Q: What does PET-MAD-S 1.6 (machine-learned potential) give for Zr6Ge2N in P-31m (+1% biaxial strain in the (11-20) plane)?
A: The energy relative to the unstrained cell is 2.063 meV/atom and the mean in-plane stress, positive in tension is 1.613 GPa.

Q: What does HSE06+D3(BJ) give for Hf3ZrS2Se6 in P3m1, trigonal (on the lattice of Hf3TiS2Se6)?
A: The computed smallest direct gap is 1.714 eV.

Q: What does MS1 give for Al6NP4As in P3m1, trigonal?
A: The onset of strong absorption (10 per μm) is 3.878 eV, the reflectance at 589 nm is 23.79 %, the refractive index at 589 nm is 2.901, the extinction coefficient at 589 nm is 0.092, the refractive index at 193 nm is 2.033 and the extinction coefficient at 193 nm is 2.681.

Q: What does GGA-PBEsol give for Ti3MoCo2 in P-3m1, trigonal (on the lattice of Ti3MoRh2) (remark: doubtful)?
A: The largest spin moment on one atom is 0.525 μB.